First-principles data

DFT-PBEsol predicts that YPdP (F-43m) has an elastic constant C44 of 40.07 GPa, a Poisson's ratio (Hill average) of 0.358, a longitudinal speed of sound in a polycrystal of 5.032 km/s, a transverse speed of sound in a polycrystal of 2.365 km/s and an elastic Debye temperature of 293.8 K.
MACE-MPA-0 (machine-learned potential) gives Ti3AuAl2 (P4/mmm) an elastic constant C44 of 100.5 GPa, a Poisson's ratio (Hill average) of 0.297, a longitudinal speed of sound in a polycrystal of 5.723 km/s, a transverse speed of sound in a polycrystal of 3.076 km/s and an elastic Debye temperature of 401.8 K.
PET-OMat-S (machine-learned potential) predicts that Y2AlC (#166) has an elastic constant C44 of 34.96 GPa, a Poisson's ratio (Hill average) of 0.235, a longitudinal speed of sound in a polycrystal of 5.231 km/s, a transverse speed of sound in a polycrystal of 3.080 km/s and an elastic Debye temperature of 363.4 K.
DFT-PBEsol predicts that Ga5Al2SbAs6 (#160) has an elastic constant C44 of 34.85 GPa, a Poisson's ratio (Hill average) of 0.257, a Vickers hardness (empirical estimate) of 5.824 GPa, a longitudinal speed of sound in a polycrystal of 4.900 km/s, a transverse speed of sound in a polycrystal of 2.803 km/s and an elastic Debye temperature of 323.6 K.
PET-OMAD-S (machine-learned potential) gives MgBePb2As4 (#82) an elastic constant C44 of 27.14 GPa, a Poisson's ratio (Hill average) of 0.322, a longitudinal speed of sound in a polycrystal of 3.539 km/s, a transverse speed of sound in a polycrystal of 1.813 km/s and an elastic Debye temperature of 204.8 K.
PET-OMat-S (machine-learned potential) predicts that Rb3Ag3Sb2 (#166) has an elastic constant C44 of 7.95 GPa, a Poisson's ratio (Hill average) of 0.313, a longitudinal speed of sound in a polycrystal of 2.207 km/s, a transverse speed of sound in a polycrystal of 1.151 km/s and an elastic Debye temperature of 116.7 K.
PET-OMAD-S+D3(BJ) (machine-learned potential) predicts that ZnSb2Se (R3m) has an elastic constant C44 of 15.10 GPa and a Poisson's ratio (Hill average) of 0.306.
PET-OMAD-S (machine-learned potential) predicts that AgCuHgGeSe4 (#82) has an elastic constant C44 of 24.76 GPa, a Poisson's ratio (Hill average) of 0.368, a longitudinal speed of sound in a polycrystal of 3.523 km/s, a transverse speed of sound in a polycrystal of 1.611 km/s and an elastic Debye temperature of 186.9 K.
PET-MAD-S 1.6 (machine-learned potential) predicts that V4LiCuC2 (#187) has an elastic constant C44 of 21.24 GPa and a Poisson's ratio (Hill average) of 0.311.
Stillinger-Weber (force field) predicts that Hg3ZnS3Se (#156) has an elastic constant C44 of 21.62 GPa, a Poisson's ratio (Hill average) of 0.348, a longitudinal speed of sound in a polycrystal of 3.841 km/s, a transverse speed of sound in a polycrystal of 1.854 km/s and an elastic Debye temperature of 214.1 K.
PET-OMat-S (machine-learned potential) predicts that Sn3Ge3Pb4 (R3m) has an elastic constant C44 of 10.38 GPa, a Poisson's ratio (Hill average) of 0.358, a longitudinal speed of sound in a polycrystal of 2.692 km/s, a transverse speed of sound in a polycrystal of 1.267 km/s and an elastic Debye temperature of 129.4 K.
PET-OMAD-S (machine-learned potential) predicts that Zn8Se3Te5 (P3m1) has an elastic constant C44 of 20.74 GPa, a Poisson's ratio (Hill average) of 0.298, a longitudinal speed of sound in a polycrystal of 3.923 km/s, a transverse speed of sound in a polycrystal of 2.104 km/s and an elastic Debye temperature of 236.5 K.
DFT-PBEsol gives K2MgCdBi2 (#115) an elastic constant C44 of 9.10 GPa, a Poisson's ratio (Hill average) of 0.261, a longitudinal speed of sound in a polycrystal of 2.661 km/s, a transverse speed of sound in a polycrystal of 1.514 km/s and an elastic Debye temperature of 156.4 K.
SevenNet-l3i5 (machine-learned potential) predicts that BaRu2BP (#107) has an elastic constant C44 of 20.41 GPa, a Poisson's ratio (Hill average) of 0.327, a longitudinal speed of sound in a polycrystal of 4.546 km/s, a transverse speed of sound in a polycrystal of 2.307 km/s and an elastic Debye temperature of 287.8 K.
MACE-MPA-0 (machine-learned potential) gives Hf4SbC2As (#187) an elastic constant C44 of 109.7 GPa, a Poisson's ratio (Hill average) of 0.276, a longitudinal speed of sound in a polycrystal of 4.925 km/s, a transverse speed of sound in a polycrystal of 2.741 km/s and an elastic Debye temperature of 356.5 K.
rVV10 gives Hf2Pt2Se7Te (#156) an elastic constant C44 of 14.35 GPa and a Poisson's ratio (Hill average) of 0.257.
PET-MAD-S 1.6 (machine-learned potential) gives La2PbSnO6 (#148) an elastic constant C44 of 30.66 GPa, a Poisson's ratio (Hill average) of 0.321, a longitudinal speed of sound in a polycrystal of 4.390 km/s, a transverse speed of sound in a polycrystal of 2.254 km/s and an elastic Debye temperature of 298.3 K.
PET-OMAD-S (machine-learned potential) predicts that MgCu2Sn (#123) has an elastic constant C44 of 31.12 GPa, a Poisson's ratio (Hill average) of 0.337, a longitudinal speed of sound in a polycrystal of 4.165 km/s, a transverse speed of sound in a polycrystal of 2.066 km/s and an elastic Debye temperature of 274.8 K.
PET-OMat-S (machine-learned potential) predicts that HfTiMoPt (#99) has an elastic constant C44 of 47.84 GPa, a Poisson's ratio (Hill average) of 0.355, a longitudinal speed of sound in a polycrystal of 4.419 km/s, a transverse speed of sound in a polycrystal of 2.095 km/s and an elastic Debye temperature of 272.8 K.
PET-MAD-S 1.6 (machine-learned potential) predicts that ZrVPb (#139) has an elastic constant C44 of 38.40 GPa and a Poisson's ratio (Hill average) of 0.328.
PET-OMat-S (machine-learned potential) gives In3GaSb4 (#115) an elastic constant C44 of 25.95 GPa, a Poisson's ratio (Hill average) of 0.289, a Vickers hardness (empirical estimate) of 2.843 GPa, a longitudinal speed of sound in a polycrystal of 3.440 km/s, a transverse speed of sound in a polycrystal of 1.874 km/s and an elastic Debye temperature of 190.5 K.
hybrid DFT (HSE06) gives CuIn3N2S2 (#115) an elastic constant C44 of 48.93 GPa, a Poisson's ratio (Hill average) of 0.330, a longitudinal speed of sound in a polycrystal of 5.139 km/s, a transverse speed of sound in a polycrystal of 2.591 km/s and an elastic Debye temperature of 328.7 K.
PET-OMat-S (machine-learned potential) predicts that K2PdH2 (#139) has an elastic constant C44 of 8.04 GPa, a Poisson's ratio (Hill average) of 0.246, a longitudinal speed of sound in a polycrystal of 3.315 km/s, a transverse speed of sound in a polycrystal of 1.924 km/s and an elastic Debye temperature of 229.2 K.
SevenNet-l3i5 (machine-learned potential) gives Bi2CrInO6 (R3) an elastic constant C44 of 45.42 GPa, a Poisson's ratio (Hill average) of 0.324, a longitudinal speed of sound in a polycrystal of 4.457 km/s, a transverse speed of sound in a polycrystal of 2.274 km/s and an elastic Debye temperature of 317.1 K.
MACE-MPA-0 (machine-learned potential) predicts that ScZrTi2P2 (#107) has an elastic constant C44 of 82.13 GPa, a Poisson's ratio (Hill average) of 0.263, a longitudinal speed of sound in a polycrystal of 7.087 km/s, a transverse speed of sound in a polycrystal of 4.019 km/s and an elastic Debye temperature of 522.8 K.
MACE-MPA-0 (machine-learned potential) predicts that Fe3InSn2 (#191) (remark: not the ground state) has an elastic constant C44 of 40.94 GPa, a Poisson's ratio (Hill average) of 0.290, a longitudinal speed of sound in a polycrystal of 4.381 km/s, a transverse speed of sound in a polycrystal of 2.384 km/s and an elastic Debye temperature of 301.7 K.
PET-MAD-S 1.6 (machine-learned potential) gives TiTaNb2Mo4 (#166) an elastic constant C44 of 55.54 GPa, a Poisson's ratio (Hill average) of 0.344, a longitudinal speed of sound in a polycrystal of 4.751 km/s, a transverse speed of sound in a polycrystal of 2.315 km/s and an elastic Debye temperature of 303.0 K.
EAM (force field) gives CoMoCu (#129) an elastic constant C44 of 85.07 GPa and a Poisson's ratio (Hill average) of 0.327.
PET-OMAD-S (machine-learned potential) gives Zn2In3GaO8 (#166) an elastic constant C44 of 59.49 GPa, a Poisson's ratio (Hill average) of 0.319, a longitudinal speed of sound in a polycrystal of 6.004 km/s, a transverse speed of sound in a polycrystal of 3.095 km/s and an elastic Debye temperature of 448.9 K.
DFT (LDA) gives CsNO3 (#155) an elastic constant C44 of 0.00 GPa.
MACE-MPA-0 (machine-learned potential) gives Nb4InB2P (P-6m2) an elastic constant C44 of 116.0 GPa, a Poisson's ratio (Hill average) of 0.263, a longitudinal speed of sound in a polycrystal of 6.476 km/s, a transverse speed of sound in a polycrystal of 3.672 km/s and an elastic Debye temperature of 490.4 K.
DFT-PBEsol gives NaAgSe (P63/mmc) an elastic constant C44 of 11.70 GPa, a Poisson's ratio (Hill average) of 0.332, a longitudinal speed of sound in a polycrystal of 3.207 km/s, a transverse speed of sound in a polycrystal of 1.609 km/s and an elastic Debye temperature of 192.1 K.